DFT results

The (11-20) surface of CGaV2 in P6_3/mmc, hexagonal (t_film = 5.8 Å) was studied in DFT (r2SCAN), where its density of electronic states g(E) within roughly 0.2 eV on either side of the Fermi level equals 0.495 states/eV per atom.

Within DFT (r2SCAN), a (100) film of AlCaCu (ca. 14 Å thick, in the ordered crystal's own setting, outermost Cu sites occupied by Ag) is found to have a density of electronic states g(E) within roughly 0.2 eV on either side of the Fermi level of 0.410 states/eV per atom.

FeNb2 in I4/mmm, tetragonal was studied in DFT (PBEsol), where its density of electronic states g(E) within roughly 0.2 eV on either side of the Fermi level equals 0.862 states/eV per atom, its Fermi velocity averaged over the Fermi surface equals 3.831 10⁵ m/s, its spin polarisation of the electronic states near the Fermi level equals 33.10 %, its shear modulus (VRH average) equals 43.47 GPa, its polycrystalline Young's modulus (Hill) equals 121.6 GPa and its single-crystal elastic constant C11 equals 259.2 GPa.

Within vdW-DF3-opt2, the (001) surface of F8LaSr2 in Immm, orthorhombic (t_film = 18.2 Å) is found to have a density of electronic states g(E) within roughly 0.2 eV on either side of the Fermi level of 0.706 states/eV per atom.

The (001) surface of TiPd2 in I4/mmm (12.9 Å film) was studied in optB88-vdW, where its density of electronic states g(E) within roughly 0.2 eV on either side of the Fermi level equals 0.892 states/eV per atom.

Within TASK, AgSr8 in I4/mmm, tetragonal is found to have a density of electronic states g(E) within roughly 0.2 eV on either side of the Fermi level of 1.006 states/eV per atom.

Within MS0, MgS3Y2 in P-3m1, trigonal (remark: doubtful) is found to have a density of electronic states g(E) within roughly 0.2 eV on either side of the Fermi level of 0.241 states/eV per atom.

The (010) surface of YWO4 in Cmmm (3.4 Å film) was studied in hybrid DFT (HSE06), where its density of electronic states g(E) within roughly 0.2 eV on either side of the Fermi level equals 0.316 states/eV per atom.

Within r2SCAN+D3(BJ)-ATM, the (010) surface of Au4CuGa in Cmmm (10.9 Å film) is found to have a density of electronic states g(E) within roughly 0.2 eV on either side of the Fermi level of 0.334 states/eV per atom.

Within vdW-DF-C09, Ag2Al4La3 in C2/m, monoclinic is found to have a density of electronic states g(E) within roughly 0.2 eV on either side of the Fermi level of 0.707 states/eV per atom.

Within r2SCAN+rVV10, the (11-20) surface of CSbTi2 in R-3m, rhombohedral (t_film = 6.4 Å) is found to have a density of electronic states g(E) within roughly 0.2 eV on either side of the Fermi level of 0.567 states/eV per atom.

Within hybrid DFT (HSE06), the (110) surface of Co3Fe5NiPd in P4mm, tetragonal (t_film = 5.7 Å) is found to have a density of electronic states g(E) within roughly 0.2 eV on either side of the Fermi level of 0.231 states/eV per atom, a spin polarisation of the electronic states near the Fermi level of 1.22 % and a maximum local spin moment of 3.396 μB.